Simulation summary

- Ba2PtIn6 (P-3m1, No. 164): r2SCAN avg. Bader charge (Ba) 1.14 e, avg. Bader charge (Pt) -1.31 e, avg. Bader charge (In) -0.16 e
- TiNi4Pt (F-43m, No. 216): r2SCAN fractional change in magnetic moment per fractional change in volume 2.52, modulus of hydrostatic compression 225 GPa
- LaYRh6B4 (Pmmm, No. 47): r2SCAN avg. Bader charge (La) 1.49 e, avg. Bader charge (Y) 1.75 e, avg. Bader charge (Rh) -0.46 e, avg. Bader charge (B) -0.12 e
- KAgPuTe3 (Cmcm, No. 63): r2SCAN+rVV10 net magnetic moment μ 0.00 Bohr magnetons per atom
- AsF3 (Pna21, No. 33): r2SCAN+rVV10 shifted to the HSE06 gap absorption threshold for vertical transitions at α = 1 μm⁻¹ 6.87 eV, calculated onset energy in excess of the band gap Eg 0.15 eV, absorption threshold for vertical transitions at α = 10 μm⁻¹ 7.23 eV, linear absorption coefficient (direct transitions, 589 nm) 0.00 per μm, maximum theoretical PV efficiency for a 0.5-micrometer-thick absorber (direct absorption only) 0.0 %
- Ni5ZnAl6 (Cmmm): r2SCAN electric field gradient Vzz at Zn -0.19 ×10²¹ V/m², Zn quadrupolar asymmetry parameter ηQ 0.33, abs(CQ) for Zn 0.551 MHz, highest-frequency Zn NQR line 0.162 MHz
- Mn5Ti(PO4)6 (P1, No. 1): r2SCAN+U shifted to the HSE06 gap calculated onset energy in excess of the band gap Eg 0.14 eV, absorption threshold for vertical transitions at α = 10 μm⁻¹ 2.27 eV, linear absorption coefficient (direct transitions, 589 nm) 3.6 per μm, maximum theoretical PV efficiency for a 0.5-micrometer-thick absorber (direct absorption only) 20.2 %
- Mg8Pt2Zn (Immm, No. 71): r2SCAN avg. Bader charge (Mg) 1.45 e, avg. Bader charge (Pt) -4.30 e, avg. Bader charge (Zn) -3.04 e
- La2I5 (P21/m, No. 11): r2SCAN+rVV10 me*[010] 0.95 mₑ, electron mass 9° off the [10−1] direction 4.4 mₑ, CB effective mass me* at 22° from the a* direction 5.3 mₑ
- Sc4BCl6 (Pbam, No. 55): r2SCAN Bader volume averaged over Sc sites 10.6 Å3, Bader volume averaged over B sites 21.6 Å3, Bader volume averaged over Cl sites 29.0 Å3
- PuNi5 (P6/mmm, No. 191): r2SCAN ε2 at 3 eV excluding the intraband (Drude) term 14, ε2 at 5 eV excluding the intraband (Drude) term 6.7
- HeAs2O3 (Fd-3m, No. 227): HSE06 calculated smallest direct gap 5.47 eV, calculated Eg (with SOC) 5.27 eV
- CdWF6 (C2/m): r2SCAN+U+rVV10 hole effective mass parallel to the layers 10 mₑ, valence band DOS mass 5.8 mₑ, effective valence band density of states (300 K) 3.5e+20 per cm³, energy separation to the next valence band of the same spin 0.25 eV
- CsUNpO6 (Imma): r2SCAN energy separation to the next valence band of the same spin 0.40 eV
- Hf5In4Al (P4/mmm): r2SCAN number of 5d electrons per hafnium atom in filled states 3.1, occupied Hf 5d band centre relative to EF -1.82 eV, number of 5s electrons per indium atom in filled states 1.0, occupied In 5s band centre relative to EF -6.37 eV, number of 5p electrons per indium atom in filled states 2.3, occupied In 5p band centre relative to EF -3.18 eV
- K2TeSe2 (Cmc21, No. 36): r2SCAN+rVV10 shifted to the HSE06 gap calculated onset energy in excess of the band gap Eg 0.19 eV, absorption threshold for vertical transitions at α = 10 μm⁻¹ 1.78 eV, maximum theoretical PV efficiency for a 0.5-micrometer-thick absorber (direct absorption only) 26.9 %
- SnGe2Te3 (Immm, No. 71): r2SCAN+rVV10 number of 5s electrons per tin atom in filled states 1.8, occupied Sn 5s band centre relative to EF -6.66 eV, number of 5p electrons per tin atom in filled states 2.0, number of 4s electrons per germanium atom in filled states 1.9, occupied Ge 4s band centre relative to EF -7.89 eV, number of 4p electrons per germanium atom in filled states 2.2
- MgAl(HPO4)(PO4)·2H2O (P21, No. 4): r2SCAN electron effective mass m* 0.52 mₑ
- LaAu2ZnSi (I-4m2, No. 119): r2SCAN avg. Bader charge (La) 1.68 e, avg. Bader charge (Au) -1.20 e, avg. Bader charge (Zn) 0.35 e, avg. Bader charge (Si) 0.36 e
- Ni2RhZn (I4/mmm, No. 139): r2SCAN plasma frequency 4.58 eV, root-mean-square Fermi velocity 4.02 ×10⁵ m/s, ρλ 10.9 ×10⁻¹⁶ Ω m², smallest intraband plasma frequency 4.04 eV, ωp,max 4.82 eV, figure of merit ρλ along the optimal transport axis 10.3 ×10⁻¹⁶ Ω m²
- Bi2Ge3O9 (P63/m): r2SCAN abs(CQ) for Ge 32.5 MHz, highest-frequency Ge NQR line 5.25 MHz
- TaCoRhCu (Pmmm, No. 47): r2SCAN number of 5d electrons per tantalum atom in filled states 3.9, occupied Ta 5d band centre relative to EF -3.79 eV, number of 3d electrons per cobalt atom in filled states 8.0, occupied Co 3d band centre relative to EF -1.93 eV, number of 4d electrons per rhodium atom in filled states 8.3, occupied Rh 4d band centre relative to EF -3.66 eV
- ScTiSbO6 (P-31c, No. 163): r2SCAN dE_g/dP 8.3 meV/GPa, calculated derivative of the band gap with respect to ln V -1.44 eV, calculated volume deformation potential of the minimum direct band gap -1.30 eV, modulus of hydrostatic compression 174 GPa
- MgCrVO4 (Imma, No. 74): r2SCAN+U m*_DOS (electrons) 3.1 mₑ, effective density of states for electrons at room temperature 1.4e+20 per cm³, energy difference from the first conduction band to the next with the same spin 0.22 eV, opposite-spin CB edge relative to the overall CB minimum 0.97 eV, valence-band hole effective mass 3.8 mₑ, valence band DOS mass 2.9 mₑ